* Pb2TiHfO6 [Pmm2]: LDA average nearest-neighbor distance 2.023 Å, unit-cell parameter a 3.979 Å, b lattice parameter 7.866 Å, c-axis length 4.152 Å
* B3P2As [Cmc21]: LDA (remark: doubtful: it includes the strain energy of another functional's geometry) ΔH$_{f}$ -0.3 eV per atom